Relaxed structures from a DFT study of O on As's site at the As core of the perfect 60° dislocation in GaAs (F-43m)

They can include metastable forms and reference structures, such as a clean host or a free molecule. Learned potentials proposed many of the starting structures, and made any amorphous part.

The defect in the dipole's cell (As287Ga288O, charge -1), relaxed in r2SCAN:
576
Lattice="18.9511 -19.7375 -0.8986 22.6495 19.7375 0.508 0 0 16.0337" pbc="T T T"
As 24.823 -0.431 -0.212
As 23.015 -3.713 0.022
Ga 18.331 -2.875 0.022
Ga 25.323 -2.871 0.022
Ga 23.183 -6.178 0.147
As 16.088 -3.737 0.116
As 20.643 -16.863 0.191
Ga 16.126 -16.036 0.246
Ga 23.021 -16.042 0.197
As 23.19 -13.574 0.229
As 25.609 -10.298 0.235
Ga 20.927 -9.455 0.217
As 20.871 -6.993 0.164
As 27.957 -6.929 0.217
Ga 16.258 -6.182 0.23
As 30.343 -3.438 0.189
As 16.277 -13.581 0.301
Ga 25.557 -12.792 0.257
Ga 18.579 -12.74 0.252
As 18.621 -10.282 0.255
Ga 27.952 -9.447 0.287
Ga 30.299 -5.988 0.29
Ga 14.064 -9.481 0.365
As 14.004 -7.057 0.363
Ga 11.626 -3.009 0.379
As 11.775 -10.271 0.501
Ga 32.878 -2.735 0.496
As 11.088 -0.654 0.523
Ga 9.443 -6.311 0.635
As 40.432 -0.436 0.642
As 7.152 -7.043 0.705
As 33.525 -0.314 0.716
Ga 35.928 0.448 0.667
As 9.435 -3.91 0.769
Ga 5.105 -2.884 0.841
As 36.466 2.877 0.82
Ga 34.438 7.055 0.949
As 5.575 -0.473 1.018
Ga 1.196 0.442 1.022
Ga 32.137 3.968 1.002
As 32.129 6.361 1.054
Ga 7.979 0.107 1.23
As 8.796 2.556 1.203
As 29.9 3.115 1.159
Ga 27.563 7.083 1.245
Ga 29.811 10.286 1.151
As 11.312 5.962 1.294
As 13.654 9.436 1.296
As 27.52 9.503 1.254
Ga 25.308 13.58 1.325
Ga 11.329 3.391 1.355
Ga 25.455 3.743 1.418
As 18.408 6.149 1.431
As 25.317 6.19 1.357
Ga 13.644 6.912 1.365
Ga 20.713 6.981 1.417
As 20.665 9.441 1.383
Ga 15.997 10.271 1.364
Ga 22.967 10.278 1.35
As 23.011 12.732 1.372
As 16.059 12.759 1.36
Ga 18.416 13.561 1.396
As 18.616 16.025 1.449
As 25.455 16.025 1.393
As 16.262 2.835 1.513
As 23.22 2.861 1.523
Ga 18.566 3.685 1.526
Ga 20.984 16.868 1.451
As 14.38 -0.518 1.761
As 21.37 -0.441 1.782
As 28.275 -0.355 1.786
Ga 16.642 0.388 1.753
Ga 23.627 0.421 1.753
As 19.523 -3.715 2.04
Ga 21.802 -2.884 2.002
Ga 30.284 0.888 2.033
As 26.606 -3.658 2.067
Ga 14.933 -2.91 2.115
Ga 28.955 -2.765 2.128
As 17.202 -16.88 2.24
Ga 19.536 -16.026 2.206
As 19.708 -13.566 2.249
Ga 22.039 -12.742 2.231
As 22.091 -10.275 2.224
Ga 24.425 -9.468 2.228
As 17.42 -7.008 2.226
As 24.389 -6.989 2.167
Ga 19.701 -6.171 2.163
Ga 26.716 -6.138 2.195
Ga 15.183 -12.744 2.322
As 15.206 -10.312 2.341
As 29.119 -10.328 2.311
Ga 17.484 -9.459 2.267
As 31.475 -6.889 2.323
As 12.753 -3.871 2.338
Ga 12.858 -6.284 2.385
Ga 10.624 -9.503 2.529
Ga 33.851 -6.117 2.46
As 34.019 -3.636 2.506
As 10.59 -7.097 2.59
Ga 36.45 -2.857 2.563
Ga 6.071 -6.187 2.724
Ga 8.376 -2.805 2.735
As 36.987 -0.426 2.662
Ga 39.363 0.422 2.66
As 6.148 -3.754 2.81
O 8.415 -0.864 2.847
Ga 32.578 0.721 2.76
Ga 35.461 3.791 2.847
As 35.535 6.218 2.929
As 2.251 -0.419 3.027
As 33.172 3.083 2.973
Ga 4.626 0.403 3.071
As 5.2 2.834 3.09
Ga 7.651 3.589 3.125
Ga 30.992 7.117 3.082
As 30.958 9.521 3.134
Ga 28.767 3.908 3.179
As 7.764 6.081 3.167
As 28.715 6.319 3.233
Ga 10.137 6.881 3.259
As 24.114 9.462 3.346
Ga 12.486 10.321 3.278
Ga 26.393 10.318 3.272
As 26.422 12.756 3.31
As 12.707 2.687 3.403
As 26.603 2.914 3.427
As 14.887 6.119 3.389
As 21.889 6.163 3.425
Ga 17.213 6.969 3.422
Ga 24.167 7.012 3.365
As 17.18 9.444 3.375
Ga 19.506 10.266 3.388
As 19.563 12.731 3.397
Ga 21.889 13.566 3.387
As 22.078 16.023 3.446
Ga 24.404 16.889 3.42
Ga 15.016 3.64 3.482
Ga 22.053 3.707 3.512
As 19.78 2.86 3.553
Ga 27.051 0.496 3.741
As 17.914 -0.441 3.774
As 24.825 -0.432 3.798
Ga 13.244 0.272 3.796
Ga 20.176 0.415 3.75
As 23.019 -3.713 4.034
Ga 18.351 -2.877 4.028
Ga 25.327 -2.872 4.031
As 16.111 -3.746 4.115
As 20.646 -16.864 4.201
Ga 23.025 -16.038 4.189
As 23.189 -13.572 4.234
As 25.609 -10.296 4.242
Ga 20.929 -9.456 4.228
As 20.874 -6.994 4.175
As 27.957 -6.927 4.223
Ga 16.272 -6.194 4.233
Ga 23.185 -6.178 4.157
As 30.342 -3.437 4.195
Ga 16.126 -16.034 4.261
As 16.277 -13.579 4.319
Ga 25.557 -12.79 4.261
Ga 18.579 -12.74 4.262
As 18.622 -10.283 4.267
Ga 27.951 -9.445 4.292
As 14.032 -7.108 4.34
Ga 30.298 -5.987 4.297
Ga 14.077 -9.521 4.359
Ga 11.65 -3.131 4.369
As 11.777 -10.278 4.503
Ga 32.876 -2.733 4.506
Ga 9.414 -6.271 4.576
As 11.17 -0.751 4.623
Ga 8.56 0.072 4.603
As 7.137 -7.038 4.71
As 9.386 -3.849 4.67
As 40.435 -0.434 4.659
As 33.523 -0.313 4.726
Ga 35.926 0.45 4.677
Ga 5.135 -2.835 4.822
As 36.467 2.877 4.832
As 5.874 -0.487 4.953
Ga 1.202 0.438 5.044
As 8.888 2.611 5.044
Ga 32.135 3.965 5.01
Ga 34.436 7.049 4.956
As 32.127 6.358 5.061
As 29.899 3.114 5.167
Ga 29.809 10.288 5.157
Ga 11.351 3.466 5.302
As 11.325 6.005 5.292
Ga 27.562 7.084 5.253
As 13.66 9.446 5.303
As 27.518 9.505 5.261
Ga 25.321 13.591 5.33
Ga 25.456 3.744 5.426
As 18.418 6.161 5.439
As 25.316 6.191 5.365
Ga 13.662 6.93 5.366
Ga 20.722 6.99 5.425
As 20.672 9.45 5.391
Ga 16.004 10.277 5.371
Ga 22.974 10.285 5.358
As 23.022 12.74 5.379
As 16.062 12.763 5.369
Ga 18.419 13.563 5.406
As 25.485 16.038 5.398
As 16.287 2.845 5.528
As 23.22 2.862 5.531
Ga 18.584 3.701 5.537
As 18.619 16.027 5.461
Ga 20.989 16.869 5.467
As 14.556 -0.503 5.8
As 21.371 -0.44 5.796
As 28.275 -0.356 5.796
Ga 16.781 0.414 5.771
Ga 23.628 0.42 5.764
Ga 21.806 -2.883 6.014
Ga 30.283 0.888 6.043
As 19.526 -3.716 6.053
As 26.607 -3.659 6.077
Ga 14.971 -2.933 6.116
Ga 28.956 -2.766 6.136
Ga 19.539 -16.023 6.213
Ga 22.041 -12.742 6.238
As 22.093 -10.276 6.234
Ga 24.427 -9.467 6.236
As 17.42 -7.011 6.239
As 24.391 -6.989 6.177
Ga 19.703 -6.173 6.174
Ga 26.717 -6.139 6.204
As 17.205 -16.879 6.252
As 19.709 -13.564 6.259
Ga 15.18 -12.732 6.34
As 29.119 -10.324 6.316
Ga 17.482 -9.46 6.278
As 31.475 -6.887 6.33
As 12.832 -4.001 6.28
As 15.198 -10.298 6.368
Ga 12.897 -6.391 6.366
Ga 10.614 -9.482 6.513
As 10.581 -7.068 6.545
Ga 33.852 -6.116 6.469
As 34.02 -3.635 6.513
Ga 36.45 -2.856 6.573
Ga 6.047 -6.212 6.742
As 36.986 -0.425 6.673
Ga 39.361 0.423 6.671
As 6.093 -3.785 6.816
Ga 8.37 -3.074 6.768
Ga 32.577 0.723 6.77
Ga 35.46 3.793 6.857
As 35.535 6.22 6.938
As 8.831 -0.665 7.004
As 2.349 -0.422 7.005
Ga 4.773 0.397 6.965
As 33.171 3.085 6.983
As 11.242 -0.875 7.105
As 5.227 2.835 7.074
Ga 7.681 3.518 7.074
As 7.779 6.042 7.145
Ga 30.992 7.118 7.089
As 30.956 9.523 7.139
Ga 28.767 3.909 7.187
As 28.715 6.319 7.241
Ga 10.135 6.887 7.264
Ga 12.488 10.323 7.286
Ga 26.387 10.307 7.283
As 26.406 12.74 7.323
As 12.692 2.794 7.408
As 26.602 2.915 7.436
As 14.896 6.145 7.398
As 21.889 6.164 7.435
Ga 17.224 6.983 7.431
Ga 24.167 7.009 7.375
As 17.187 9.455 7.385
As 24.11 9.457 7.355
Ga 19.514 10.274 7.396
As 19.573 12.738 7.406
Ga 21.9 13.572 7.395
Ga 24.438 16.896 7.422
Ga 15.038 3.674 7.492
Ga 22.058 3.708 7.523
As 22.102 16.029 7.455
As 19.786 2.862 7.565
Ga 13.286 0.422 7.681
As 17.944 -0.438 7.814
As 24.824 -0.432 7.81
Ga 20.199 0.42 7.779
Ga 27.05 0.497 7.752
As 23.02 -3.715 8.046
Ga 18.357 -2.879 8.044
Ga 25.327 -2.872 8.042
As 16.114 -3.75 8.133
As 20.664 -16.863 8.199
Ga 23.046 -16.046 8.191
As 23.198 -13.578 8.235
As 25.614 -10.308 8.243
Ga 20.929 -9.457 8.237
As 20.874 -6.995 8.187
As 27.957 -6.927 8.233
Ga 16.267 -6.197 8.244
Ga 23.186 -6.182 8.169
As 30.341 -3.437 8.205
Ga 11.637 -3.135 8.187
Ga 16.124 -16.031 8.269
As 16.276 -13.577 8.331
Ga 25.568 -12.809 8.252
Ga 18.58 -12.739 8.272
As 18.621 -10.282 8.279
Ga 27.952 -9.445 8.301
Ga 30.299 -5.987 8.306
Ga 14.068 -9.494 8.394
As 14.014 -7.073 8.395
As 11.769 -10.259 8.496
Ga 32.877 -2.735 8.513
Ga 9.467 -6.339 8.604
As 40.467 -0.433 8.65
As 7.159 -7.035 8.716
As 9.442 -3.938 8.707
As 33.52 -0.313 8.735
Ga 35.922 0.451 8.685
As 36.465 2.879 8.841
Ga 5.168 -2.857 8.869
As 5.752 -0.439 9.044
Ga 1.251 0.436 9.016
Ga 32.135 3.969 9.019
Ga 34.433 7.064 8.958
Ga 8.156 0.395 9.115
As 32.127 6.363 9.069
As 8.847 2.77 9.15
As 29.899 3.115 9.176
Ga 29.813 10.291 9.167
As 11.323 6.031 9.305
Ga 27.565 7.084 9.263
As 13.663 9.456 9.313
As 27.522 9.505 9.27
Ga 25.324 13.595 9.347
Ga 11.376 3.505 9.378
Ga 25.457 3.745 9.437
As 18.416 6.161 9.449
As 25.318 6.192 9.375
Ga 13.664 6.942 9.381
Ga 20.721 6.99 9.435
As 20.672 9.45 9.401
Ga 16.007 10.283 9.381
Ga 22.975 10.287 9.368
As 23.024 12.743 9.391
As 16.065 12.768 9.377
Ga 18.424 13.567 9.413
As 25.499 16.047 9.419
As 16.276 2.857 9.537
As 23.222 2.862 9.543
Ga 18.582 3.699 9.545
As 18.628 16.03 9.467
Ga 21.001 16.872 9.469
As 14.434 -0.504 9.716
Ga 16.688 0.416 9.744
As 21.38 -0.441 9.817
As 28.275 -0.355 9.806
Ga 23.634 0.422 9.78
Ga 21.806 -2.885 10.025
As 19.524 -3.716 10.068
As 26.607 -3.66 10.087
Ga 14.926 -2.927 10.101
Ga 28.955 -2.765 10.147
Ga 30.282 0.891 10.057
Ga 19.546 -16.026 10.214
Ga 22.048 -12.746 10.244
As 22.095 -10.28 10.241
Ga 24.433 -9.483 10.246
As 24.394 -7 10.186
Ga 19.7 -6.173 10.185
Ga 26.717 -6.141 10.215
As 17.21 -16.88 10.254
As 19.715 -13.566 10.264
As 29.12 -10.314 10.33
Ga 17.48 -9.456 10.289
As 17.415 -7.007 10.252
As 31.477 -6.884 10.34
As 12.706 -3.783 10.3
Ga 15.178 -12.73 10.351
As 15.196 -10.295 10.383
Ga 12.845 -6.22 10.379
Ga 10.632 -9.501 10.533
Ga 33.853 -6.114 10.477
As 34.02 -3.633 10.521
As 10.599 -7.096 10.585
Ga 36.451 -2.855 10.576
As 36.993 -0.425 10.672
Ga 39.372 0.422 10.659
Ga 6.072 -6.205 10.751
As 6.165 -3.773 10.844
Ga 8.462 -3.073 10.791
Ga 32.578 0.725 10.78
Ga 35.458 3.802 10.864
As 35.53 6.233 10.944
As 2.296 -0.415 11.032
As 33.171 3.087 10.991
As 9.077 -0.718 11.102
Ga 4.676 0.436 11.054
As 5.217 2.86 11.104
Ga 30.994 7.123 11.098
As 30.962 9.527 11.149
Ga 7.656 3.623 11.162
Ga 28.769 3.909 11.197
As 7.768 6.105 11.186
As 28.717 6.32 11.25
Ga 10.141 6.903 11.289
Ga 12.489 10.329 11.298
Ga 26.393 10.312 11.291
As 26.424 12.748 11.331
As 12.693 2.734 11.412
As 26.605 2.914 11.446
As 14.889 6.137 11.409
As 21.888 6.162 11.444
Ga 17.217 6.977 11.44
Ga 24.166 7.01 11.383
As 17.184 9.451 11.394
As 24.113 9.46 11.364
Ga 19.511 10.271 11.405
As 19.57 12.735 11.415
Ga 21.896 13.57 11.405
Ga 24.429 16.894 11.438
Ga 15.011 3.66 11.503
Ga 22.051 3.705 11.532
As 22.097 16.027 11.463
Ga 13.179 0.288 11.627
As 19.776 2.861 11.574
As 17.883 -0.434 11.798
As 24.826 -0.433 11.823
Ga 20.156 0.414 11.773
Ga 27.052 0.496 11.764
Ga 18.325 -2.873 12.042
As 16.078 -3.734 12.132
As 23.02 -3.717 12.054
Ga 25.327 -2.873 12.051
As 20.649 -16.862 12.212
Ga 23.026 -16.031 12.212
Ga 20.93 -9.459 12.245
As 20.873 -6.997 12.194
As 27.958 -6.928 12.244
Ga 23.186 -6.183 12.174
As 30.343 -3.436 12.213
Ga 16.129 -16.033 12.273
As 16.279 -13.578 12.336
As 23.193 -13.569 12.254
Ga 25.564 -12.803 12.302
Ga 18.582 -12.74 12.277
As 18.622 -10.282 12.285
As 25.613 -10.306 12.27
Ga 27.952 -9.446 12.319
Ga 16.253 -6.181 12.251
Ga 30.299 -5.986 12.317
Ga 14.053 -9.455 12.386
As 13.986 -7.023 12.378
Ga 11.641 -3.018 12.391
As 11.139 -0.651 12.45
As 11.77 -10.259 12.525
Ga 32.877 -2.732 12.522
Ga 9.462 -6.361 12.629
As 7.154 -7.047 12.732
As 9.469 -3.979 12.745
As 40.432 -0.435 12.659
As 33.529 -0.312 12.74
Ga 35.931 0.454 12.687
As 36.468 2.882 12.844
Ga 5.168 -2.861 12.878
Ga 1.194 0.444 13.033
Ga 32.137 3.972 13.028
Ga 34.437 7.065 12.975
As 5.725 -0.45 13.063
Ga 8.151 0.34 13.119
As 32.129 6.365 13.078
As 8.835 2.739 13.172
As 29.902 3.116 13.185
Ga 29.809 10.283 13.177
As 11.319 6.007 13.315
Ga 27.562 7.08 13.271
As 13.658 9.449 13.322
As 27.519 9.5 13.279
Ga 11.361 3.466 13.366
Ga 25.454 3.742 13.444
As 25.315 6.189 13.383
Ga 13.654 6.933 13.39
Ga 20.716 6.986 13.444
As 20.67 9.447 13.409
Ga 16.002 10.277 13.39
Ga 22.973 10.284 13.377
As 23.024 12.74 13.398
As 16.061 12.763 13.386
Ga 18.417 13.563 13.421
Ga 25.325 13.591 13.353
As 25.501 16.041 13.423
As 16.262 2.846 13.547
As 23.217 2.86 13.549
As 18.411 6.156 13.458
As 18.617 16.026 13.473
Ga 20.985 16.867 13.473
Ga 18.566 3.693 13.555
As 14.429 -0.511 13.736
As 21.352 -0.441 13.814
As 28.281 -0.355 13.814
Ga 16.673 0.403 13.772
Ga 23.614 0.418 13.783
Ga 21.792 -2.884 14.026
As 19.508 -3.712 14.066
As 26.609 -3.658 14.095
Ga 14.924 -2.913 14.133
Ga 30.289 0.889 14.059
Ga 19.539 -16.025 14.227
As 24.392 -6.989 14.194
Ga 19.692 -6.17 14.188
Ga 26.718 -6.138 14.222
Ga 28.958 -2.766 14.154
As 17.206 -16.884 14.263
As 19.711 -13.566 14.274
Ga 15.177 -12.721 14.35
Ga 22.042 -12.743 14.26
As 22.094 -10.277 14.251
As 29.118 -10.335 14.341
Ga 17.477 -9.452 14.293
Ga 24.427 -9.467 14.256
As 17.408 -7.002 14.254
As 31.474 -6.891 14.349
As 15.189 -10.281 14.373
Ga 12.854 -6.255 14.417
As 12.737 -3.842 14.386
Ga 33.85 -6.118 14.486
As 34.018 -3.636 14.529
Ga 10.625 -9.488 14.561
As 10.589 -7.082 14.627
Ga 36.448 -2.856 14.586
As 36.986 -0.426 14.683
Ga 39.361 0.42 14.678
Ga 6.064 -6.2 14.759
Ga 8.463 -3.079 14.795
Ga 32.583 0.724 14.785
As 6.157 -3.772 14.858
Ga 35.462 3.796 14.871
As 2.25 -0.418 15.032
Ga 4.612 0.436 15.035
As 33.174 3.087 14.998
As 35.535 6.225 14.954
As 5.192 2.846 15.114
Ga 30.994 7.12 15.108
As 9.015 -0.724 15.203
Ga 7.653 3.522 15.212
Ga 28.768 3.909 15.204
As 7.771 6.04 15.216
As 30.961 9.524 15.16
As 28.716 6.32 15.259
Ga 10.135 6.869 15.304
Ga 12.484 10.318 15.308
Ga 26.391 10.31 15.299
As 26.418 12.745 15.341
As 12.669 2.712 15.416
As 14.88 6.124 15.417
Ga 17.208 6.969 15.449
Ga 24.164 7.008 15.391
As 17.178 9.444 15.402
As 24.111 9.457 15.372
Ga 19.506 10.266 15.413
As 19.564 12.731 15.422
Ga 21.89 13.566 15.41
Ga 24.411 16.888 15.434
As 26.603 2.915 15.453
Ga 14.99 3.644 15.509
Ga 22.049 3.703 15.539
As 21.886 6.159 15.451
As 22.082 16.023 15.467
Ga 13.113 0.262 15.64
As 19.774 2.857 15.579
As 17.878 -0.44 15.82
Ga 20.15 0.411 15.787
Ga 27.05 0.497 15.765
